Q: What does r2SCAN give for an O atom (neighbours Ga at 1.85 Å (which has 4 O), Ga at 1.87 Å (4 O), In at 2.21 Å (5 O); 2.94 Å from the defect) at an O vacancy (charge 0; the missing O was bonded to 2 In and 1 Ga; nearest metals Ga at 1.8 Å, In at 1.8 Å, In at 2.7 Å, Ga at 2.9 Å and Zn at 3.3 Å) in low-density non-crystalline InGaZnO₄ (mass density 5.53 g/cm³) (remark: such values missed their lab check; a learned potential made the glass)?
A: The quadrupole coupling C_Q of ¹⁷O is 4.82 MHz and the field-gradient asymmetry η is 0.69.